Simulation summary

adsorbate-free (111) surface of CoSi2 with Si/Co/Si as its top three atomic layers, surface Co atom (bonded to 7 Si, and to Si of the adsorbate; 0.4 Å below the adsorbate-free surface's top heavy atom) beside reacted SiBr4 (split into Br2Si (on Co and Si) and 2 × Br (on Co and Si)), adsorption density 0.91 nm⁻² by r2SCAN+rVV10 (remark: other products may be lower) -> length of the shortest cobalt–silicon bond 2.20 Å, longest Co–Si bond length 2.47 Å, d(Co–Si_ads) 2.23 Å
N_O near the SiO2/GaN polar-face interfaces, 2.3 Å inside the a-SiO2 layer, measured from interface 1 with the Ga-face (0001) of GaN, site bonded to 2 Si atoms by HISS (remark: one site in one model; the same calculation in HSE06 missed its lab check) -> trap energy E_T − E_V for the +1/0 transition, with respect to the GaN valence band 0.77 eV, trap energy E_T − E_V for the 0/-1 transition, with respect to the GaN valence band 2.71 eV
In-Ga-Zn oxide (amorphous, 1:4:1 metal atomic ratio), Ga atom (bonded to 4 O; 3.57 Å from the defect) at an O vacancy holding one H (charge -1; as H on metal; the missing O was bonded to 1 In, 1 Ga and 1 Zn; nearest metals Ga at 1.5 Å, In at 1.8 Å, Zn at 2.3 Å, In at 3.4 Å and Ga at 3.6 Å) by r2SCAN meta-GGA (remark: not checked against measurements; a learned potential made the glass; metals trap two of the electrons, and in HSE06 such forms are almost never as stable as charge +1; without the cell's charged background, about 0.2 eV higher per unit of positive charge; with the core hole its sign may differ) -> Ga 1s binding energy shift without final-state effects, relative to the Ga average in the defect-free film -0.21 eV, initial-state gallium 1s core-electron binding energy minus that of the same atom without the defect -0.03 eV
MgO [Fm-3m], B on Mg's site next to F on O's site, charge +1, spin 1/2, about Cs symmetry, nucleus: O with 5 Mg at 1.97 to 2.06 Å, 2.77 Å from the atom with the most spin, mean of 2 alike by HSE06 hybrid DFT -> smallest-magnitude principal value of the ¹⁷O hyperfine tensor -36.7 MHz, intermediate-magnitude principal value of the ¹⁷O hyperfine tensor -36.8 MHz, largest-magnitude principal value of the ¹⁷O hyperfine tensor -51.6 MHz, core spin-polarisation contribution to A_iso(¹⁷O) 3.23 MHz